Simulation summary

At the rev-vdW-DF2 level, the band of the N-C stretch of CH3 bonded to N (mixed with the C-C stretch of CH3 bonded to C; the lower in wavenumber of 2 such; one mode per cell) at the reacting site before the step (O)2Hf(NEtMe)2* + H2O → (O)2Hf(NEtMe)(OH)* + HNEtMe (earlier: Hf(NEtMe)4 binds at O-H and loses NEtMe as HNEtMe, then the grafted group loses NEtMe as HNEtMe to another O-H) on amorphous SiO2 surface with 4.1 OH groups per nm² (in-plane cell area of 1.5 nm²) (remark: one small patch, and a learned potential made the glass) shows a mean length of the stretching bonds of 1.460 Å. At the rev-vdW-DF2 level, the band of the Si-O stretch of OH bonded to Si (mixed with the motion of the slab's own bonds; the lower in wavenumber of 2 such; 7 modes per cell) at the reacting site before the step O-H* + HfCl4 → O-HfCl3* + HCl on OH-terminated Si(111) (one OH per surface Si atom) (in-plane cell area of 1.2 nm²) (remark: an idealized termination) shows a mean length of the stretching bonds of 1.688 Å. According to DFT-PBEsol, the band of the antisymmetric C-H stretch of CH3 bonded to N (2 modes per cell) at the reacting site after the step NMe2* → NMe* + CH3* (earlier: NMe2 is adsorbed alone) on clean Mo(110) (in-plane cell area of 1.1 nm²) (remark: the product may have lower forms) has a mean length of the stretching bonds of 1.106 Å. At the rev-vdW-DF2 level, the band of the symmetric Ru-O stretch of O bonded to C and three Ru (mixed with the motion of the slab's own bonds; skeletal bend at Ru bonded to O and 9 Ru; one mode per cell) at the reacting site before the step OMe* → O* + CH3* (earlier: OMe is adsorbed alone) on bare Ru(0001) (1.0 nm² cell) shows a mean length of the stretching bonds of 2.153 Å. At the r²SCAN+rVV10 level, the band of the antisymmetric Mo-F stretch of F bonded to Al and Mo (mixed with the motion of the slab's own bonds; 2 modes per cell) at the reacting site after the step MoF6 → MoF5* + F* on clean Al(111) (in-plane cell area of 1.1 nm²) (remark: the product may have lower forms) shows a mean length of the stretching bonds of 2.151 Å and a Cartesian force constant between the bond's two atoms (along the bond) of 4.9 eV/Å². At the r²SCAN+rVV10 level, the band of the symmetric Hf-O stretch of O bonded to two Al and Hf (mixed with the skeletal bend at Al bonded to six O; symmetric Al-O stretch of O bonded to two Al and Hf; one mode per cell) at the reacting site after the step O-H* + (O)2HfCl2* → (O)3HfCl* + HCl (earlier: HfCl4 binds at O-H and loses Cl as HCl, then the grafted group loses Cl as HCl to another O-H) on surface-hydroxylated α-Al2O3(0001) with bridge-bonded OH at an areal density of 15.3 nm⁻² (in-plane cell area of 1.4 nm²) (remark: the product may have lower forms) shows a mean length of the stretching bonds of 1.912 Å, a Cartesian force constant between the bond's two atoms (along the bond) of 24.3 eV/Å² and a share of the named motion in the band of 45 %. According to rev-vdW-DF2, the band of the O-H stretch of weakly hydrogen-bonded OH bonded to Ga (one mode per cell) at the reacting site before the step O-H* + Si2Cl6 → O-Si(SiCl3)Cl2* + HCl (SiCl3 = trichlorosilyl) on amorphous InGaZnO4 surface with 6.9 OH groups per nm² (in-plane cell area of 1.2 nm²) (remark: one small patch, and a learned potential made the glass) has a mean length of the stretching bonds of 0.974 Å. According to r²SCAN+rVV10, the band of the Hf-Cl stretch of Cl bonded to Hf (one mode per cell) at the reacting site after the step O-H* + O-HfCl3* → (O)2HfCl2* + HCl (earlier: HfCl4 binds at O-H and loses Cl as HCl) on amorphous HfO2 surface with 6.7 OH groups per nm² (in-plane cell area of 1.2 nm²) (remark: one small patch, and a learned potential made the glass; the product may have lower forms) has a mean length of the stretching bonds of 2.421 Å and a Cartesian force constant between the bond's two atoms (along the bond) of 9.0 eV/Å².